We ran r2SCAN meta-GGA on the niobium carbide Nb4C3 (Pm-3m, #221) and found that its E_form is -0.50 eV per atom. When LiSi5 (P-3m1) is calculated with r²SCAN+rVV10, the E_form is -0.03 eV per atom. We ran r²SCAN+D4 on N3S3Cl3 (R3m, #160) and found that its E_form is 0.21 eV per atom. When Tl2SbF5 (Fmm2, #42) is calculated with vdW-DF-cx, the E_form is -2.06 eV per atom. We ran r2SCAN meta-GGA on CaCu3Zn2 (Amm2) and found that its E_form is -0.19 eV per atom. In the lab, SbBr3 (orthorhombic) shows a formation enthalpy of -259 kJ/mol. When SbBr3 (P6_3/mcm, #193) is calculated with r²SCAN+rVV10, the E_form is -0.59 eV per atom. We ran r2SCAN meta-GGA on the scandium beryllium carbide ScBe2C2 (I4/mmm, #139) and found that its E_form is -0.19 eV per atom. When BaZnPb (P63/mmc) is calculated with r2SCAN meta-GGA, the E_form is -0.56 eV per atom.